Simulation summary

* MFM capacitor at 0 V (ferroelectric: Pca21 HfO2 (111), both electrodes: Ir (111)), 6 cation planes thick, fcc Ir strained to fit the film, abrupt single-domain model, polarization counted from cubic fluorite: LDA on r2SCAN+rVV10 geometries (remark: the same calculation in r2SCAN+rVV10 missed its lab check; includes any change in the interface's bonding) change in the electron barrier on polarization switching (pointing away from the electrode minus toward it) -0.13 eV
* a-InGaZnO4 at a low density of 4.75 g/cm³, O atom (bonded to 3 Ga; 2.79 Å from the defect) at an O vacancy (charge +2; the missing O was bonded to 2 Ga and 1 Zn; nearest metals Ga at 2.5 Å, Ga at 2.9 Å, Zn at 3.0 Å, Ga at 3.6 Å and In at 3.8 Å): r²SCAN (remark: such values missed their lab check; a learned potential made the glass) quadrupole coupling C_Q of ¹⁷O 4.85 MHz, field-gradient asymmetry η 0.68
* amorphous-phase SiO2, one CO molecule, at one cell's lowest site, centred 3.26 Å from the nearest atom of the undisturbed glass, closest contact C to O 3.16 Å, at rest: r2SCAN+rVV10 (remark: a learned potential made the glass) Bader charge of the molecule 0.00 e, bond length in the molecule 1.136 Å, largest displacement of an atom of the glass 0.02 Å, strain energy of the glass 0.00 eV
* ReOF2 + F⁺ + 2e⁻ channel in the electron ionization of gas-phase ReOF3: PBE0-D3(BJ)//ωB97X-D3(BJ) (remark: not checked against measurements) thermochemical threshold energy at 0 K 21.54 eV